Simulation summary

formula	system	method	remark	atom-averaged electrostatic potential of the upper layer minus that of the lower layer [mV]
parallel-stacked bilayer GaS in the AbbA BccB configuration	ε_biaxial = +4%, registry given bottom first, anions in caps	HSE06 on r2SCAN+rVV10 geometries	not checked against measurements	7.8